Calculated properties

When Ba2Sr2As2O (space group I4/mmm, no. 139) is calculated with MACE-MPA-0 (machine-learned potential) (remark: without LO-TO splitting), the highest phonon wavenumber at q = 0 (without LO–TO splitting) is 279 1/cm.
We ran PBEsol on MoPtNi2 (space group Pmm2, no. 25) (remark: doubtful) and found that its electron-phonon coupling constant λ is 0.294.
We ran HSE06 on WIn2AsO8 (space group Cmmm, no. 65) (remark: without LO-TO splitting) and found that its highest phonon wavenumber at q = 0 (without LO–TO splitting) is 850 1/cm.
We ran LDA on La4Rh4PbSi3 (space group I4mm) and found that its near-Fermi-level density of states (DOS, window half-width ≈ 0.4 eV) is 0.922 states/eV per atom.
We ran SevenNet-l3i5 (machine-learned potential) on arsenopyrite-type iridium dinitride (-1.2% uniaxial strain along [010]) and found that its lowest zone-center optical phonon frequency (negative if imaginary) is 115.4 1/cm.
We ran HSE06 on MgHgS2 (space group Pmc2_1, no. 26) and found that its calculated band-gap energy is 2.11 eV.
When YVS4 (space group P-1, no. 2) (at 2 GPa) is calculated with r2SCAN+D3(BJ), the calculated band-gap energy is 1.41 eV.
We ran r²SCAN on Al3PTe2 (space group I4/mmm) (remark: doubtful: this method may have relaxed the cell to another structure than the given one) and found that its near-Fermi-level density of states (DOS, window half-width ≈ 0.2 eV) is 0.208 states/eV per atom.